Calculated properties

We ran r²SCAN+rVV10 on VS2 (P-3m1) and found that its cell volume per atom is 17.1 Å³ per atom.

When Sc2InGaO6 (R32) (R32 order with 0% unlike pairs) is calculated with PBE, the cell volume per atom is 11.8 Å³ per atom.